Calculated properties

r²SCAN run on Nb5TaAs2P4 in Cm, No. 8, neutral As-site vacancy (V_As) (site 2 of 2), 36-atom supercell finished: N(E) within ~0.4 eV of E_F = 0.336 states/eV per atom
r²SCAN run on CrFeIr6 in Pmma (remark: not the ground state) finished: N(E) within ~0.4 eV of E_F = 0.799 states/eV per atom, degree of spin polarisation around E_F = 34.88 %, max. atomic spin moment m_s = 3.241 Bohr magnetons
LDA run on Al2Mg3GeO8 in Cm, No. 8, neutral O-site vacancy (V_O) (site 3 of 8), 28-atom simulation cell, with respect to the elemental phases (remark: doubtful: it includes the strain energy of another functional's geometry) finished: E_form = 4.16 eV
SCAN run on scandium(III) telluride (Sc2Te3) in R-3, No. 148, (10-10) facet, thickness t = 8.1 Å (remark: doubtful: it includes the strain energy of another functional's geometry) finished: specific surface energy = 0.56 J m⁻²
BEEF-vdW run on Hg3CdSTe3 in Amm2, No. 38 finished: heat of formation = -0.14 eV per atom
rVV10 run on TiSn3NbS10 in P3m1, neutral S vacancy (site 7 of 10), 45-atom cell finished: N(E) within ~0.4 eV of E_F = 0.254 states/eV per atom
HISS run on VB3 in R-3m, No. 166, neutral B self-interstitial (B_i), 32-atom supercell finished: N(E) within ~0.4 eV of E_F = 0.156 states/eV per atom
MACE-MPA-0+D3(BJ) (machine-learned potential) run on YAlO3 in Pnma finished: heat of formation = -3.58 eV per atom; vs expt.: formation enthalpy = -1813.4 kJ/mol, or -3.7589 eV/atom (perovskite, 298 K)
r²SCAN run on AgNi2Si in P4/mmm, No. 123 finished: a-axis lattice constant = 2.730 angstrom, lattice parameter c = 6.589 angstrom, mass density = 8.568 g/cc, average nearest-neighbor distance = 2.434 angstrom, minimum atomic pair distance r_min = 2.336 angstrom
HSE06 run on Sn2Pb4CaSrTe8 in I4/mmm, No. 139 finished: heat of formation = -0.76 eV per atom
HSE06 run on MoNbTi2C4 in R-3m, No. 166 finished: N(E) within ~0.2 eV of E_F = 0.301 states/eV per atom
PET-OMat-S (machine-learned potential) run on Sr3MgHf2Zr2Sb8 in C2/m finished: heat of formation = -0.64 eV per atom
HSE06 run on Mg2GeO4 in Fddd, (001) surface, 5.4 Å film finished: computed bandgap energy = 4.51 eV; vs expt.: Mg2GeO4 (spinel, Fd-3m): optical gap = 5.1 eV (film, spectroscopic ellipsometry)
TM run on Ca3BaGe2(0 1 0) surface in Pmc2_1, No. 26, thickness t = 9.0 Å finished: electron affinity χ = 2.58 eV
PET-OMat-S (machine-learned potential) run on Ir2WTi3 in P4/mmm, No. 123 finished: bulk modulus K = 207 GPa
HSE06 run on Pb4Li4YGdCa2 in C2/m, No. 12 finished: N(E) within ~0.4 eV of E_F = 0.340 states/eV per atom, degree of spin polarisation around E_F = -3.51 %, max. atomic spin moment m_s = 7.184 Bohr magnetons, ΔE_mix vs. P-3m1 CaYLi2Pb2 and P-3m1 CaGdLi2Pb2 = -0.020 meV per atom
LDA run on Zn5Au2Co(1 0 0) surface in I4/mmm, No. 139, thickness t = 7.9 Å finished: N(E) within ~0.2 eV of E_F = 0.370 states/eV per atom
PBEsol run on A15 Mo3Al in Pm-3n, Pd substituting for Mo, 1 in 24 finished: N(E) within ~0.4 eV of E_F = 0.535 states/eV per atom
LDA run on CoFeBaP2(1 0 0) surface in I-4m2, No. 119, thickness t = 7.4 Å finished: magnetization M = 0.13 μ_B/atom
r2SCAN+SOC run on Ag3SeF2(0 1 0) surface in Immm, No. 71, thickness t = 7.7 Å finished: N(E) within ~0.2 eV of E_F = 0.240 states/eV per atom
PBEsol run on FeCo4Si3 in Cmmm finished: bulk modulus K = 243 GPa
rev-vdW-DF2 run on Pt7Ti in C2/m, No. 12, Sc replacing Ti (Sc_Ti), substitution level 1/4 finished: N(E) within ~0.4 eV of E_F = 0.839 states/eV per atom
CAM-B3LYP run on Ge11Si in C2, No. 5 finished: computed largest gap near E_F = 3.020 eV, computed energy gap between occupied and unoccupied states = 3.020 eV
PET-OMat-S (machine-learned potential) run on Al2Ag2Ba in P4/nmm, No. 129 finished: volume per atom = 24.1 A^3/atom